Calculated properties

ScCu2 in #139, at p = 15 GPa / RPBE / density of electronic states g(E) within roughly 0.2 eV on either side of the Fermi level 0.370 states/eV per atom / average Fermi velocity 5.123 10⁵ m/s
GdPt4In in #216 / WC / total magnetic moment per atom 1.16 Bohr magnetons per atom
δ-Ni2Si, ε_biax = +3% in the (001) plane / PBEsol / distance from silicon to the furthest atom in its first coordination sphere 2.783 Å / relative change in the (001) interplanar spacing -2.521 %
1T-HfSe2, ε_biax = +1.5% in the (0001) plane / PBE+D3(BJ) / lowest Γ-point phonon frequency excluding acoustic modes (imaginary reported as negative) 99.08 1/cm
V2AlC MAX phase in #194, ε_biax = -2% in the (0001) plane / r2SCAN / calculated band-gap energy 0.00 eV [experiment: unstrained V2AlC (MAX phase, P63/mmc): band gap 0 eV (a metal, no gap)]
HfNb3O8 in #71, ε_biax = +3.6% in the (010) plane / LAK / density of electronic states g(E) within roughly 0.4 eV on either side of the Fermi level 0.370 states/eV per atom
MoSn2S6 in #12 / rev-vdW-DF2 / volume per atom 21.4 Å³/atom
Li2NaAs in #225 / LDA (remark: without LO-TO splitting) / highest optical phonon frequency at Γ 342 1/cm